DFT results

At the PBEsol level, tetragonal Al3NiPtRh (No. 99) shows a V/N of 13.1 Å³ per atom. According to PBEsol, tetragonal AgIr3 (No. 123) (remark: without LO-TO splitting) has an ω_max(Γ) of 213 1/cm.